Calculated properties

r2SCAN+rVV10 predicts that SnSTe in C2/m ((100)-plane biaxial strain: -0.8%) has a lowest q = 0 optical phonon frequency ν_opt (minus sign if imaginary) of 60.63 cm-1.
DFT (PBEsol) predicts that AgAl4 in R-3m (+2% axial strain along [11-20] at fixed cross-section) has a lowest q = 0 optical phonon frequency ν_opt (minus sign if imaginary) of 73.32 cm-1.